Computed values

Q: What does r2SCAN+rVV10 give for Tl2U2ZrSe6 (C2/m)?
A: The occupation n_4d per Zr atom is 2.7, the occupation n_4p per Se atom is 4.5 and the occupied Se 4p band center relative to the Fermi level is -3.51 eV.

Q: What does r²SCAN give for BaEu2ZnO5 (Pnma)?
A: The occupation n_3d per Zn atom is 9.9, the normalized first moment of the occupied Zn 3d projected density of states about the VBM is -5.38 eV, the occupation n_2p per O atom is 5.0 and the normalized first moment of the occupied O 2p projected density of states about the VBM is -2.25 eV.

Task: estimate the r²SCAN result for Ba2AgAl4Ge3 (P-4m2).
Answer: occupation n_4s per Ge atom 1.4, occupied Ge 4s band center relative to the Fermi level -9.04 eV, occupation n_4p per Ge atom 3.2 and occupied Ge 4p band center relative to the Fermi level -3.54 eV

Task: estimate the r²SCAN result for Sr3Au3In8 (C2/m).
Answer: occupation n_5d per Au atom 9.6, occupied Au 5d band center relative to the Fermi level -4.81 eV, occupation n_5s per In atom 1.3, occupied In 5s band center relative to the Fermi level -5.54 eV, occupation n_5p per In atom 2.3 and occupied In 5p band center relative to the Fermi level -2.85 eV

Q: What does r2SCAN+rVV10 give for C19H13N5O2 (Cc)?
A: The occupation n_2p per N atom is 3.5 and the normalized first moment of the occupied N 2p projected density of states about the VBM is -3.85 eV.

Q: What does r²SCAN give for MgPtAu (Cm)?
A: The occupation n_5d per Pt atom is 9.3, the occupied Pt 5d band center relative to the Fermi level is -2.97 eV, the occupation n_5d per Au atom is 9.8 and the occupied Au 5d band center relative to the Fermi level is -4.89 eV.

Task: estimate the r²SCAN result for ordered ScMg0.5Zn1.5 (P-3m1).
Answer: occupation n_3d per Sc atom 2.3, occupied Sc 3d band center relative to the Fermi level -1.59 eV, occupation n_3d per Zn atom 9.9 and occupied Zn 3d band center relative to the Fermi level -7.37 eV

Task: estimate the r2SCAN+rVV10 result for RbLiMgPo2 (I-4m2).
Answer: occupation n_4p per Rb atom 6.0, normalized first moment of the occupied Rb 4p projected density of states about the VBM -11.24 eV, occupation n_6p per Po atom 5.2 and normalized first moment of the occupied Po 6p projected density of states about the VBM -1.41 eV

Task: estimate the r2SCAN+rVV10 result for C20H12CuN2O4 (C2/c).
Answer: occupation n_2p per N atom 3.4, normalized first moment of the occupied N 2p projected density of states about the VBM -5.37 eV, occupation n_1s per H atom 0.7, normalized first moment of the occupied H 1s projected density of states about the VBM -6.26 eV, occupation n_3d per Cu atom 9.3 and normalized first moment of the occupied Cu 3d projected density of states about the VBM -2.24 eV

Q: What does r²SCAN give for Hf3Ag2In3 (Immm)?
A: The occupation n_5d per Hf atom is 3.1, the occupied Hf 5d band center relative to the Fermi level is -1.91 eV, the occupation n_4d per Ag atom is 9.7, the occupied Ag 4d band center relative to the Fermi level is -5.64 eV, the occupation n_5s per In atom is 1.1 and the occupied In 5s band center relative to the Fermi level is -6.43 eV.

Task: estimate the r²SCAN result for ordered Sr0.5Ca0.5GeN2 (I-4).
Answer: occupation n_4s per Ge atom 1.0, normalized first moment of the occupied Ge 4s projected density of states about the VBM -10.35 eV, occupation n_4p per Ge atom 1.3, normalized first moment of the occupied Ge 4p projected density of states about the VBM -3.81 eV, occupation n_2p per N atom 4.5 and normalized first moment of the occupied N 2p projected density of states about the VBM -2.14 eV

Q: What does r²SCAN give for MnNi12Ge3 (P4/mmm)?
A: The occupation n_3d per Mn atom is 5.7, the occupied Mn 3d band center relative to the Fermi level is -2.64 eV, the occupation n_3d per Ni atom is 8.9, the occupied Ni 3d band center relative to the Fermi level is -2.11 eV, the occupation n_4s per Ge atom is 1.5 and the occupied Ge 4s band center relative to the Fermi level is -9.83 eV.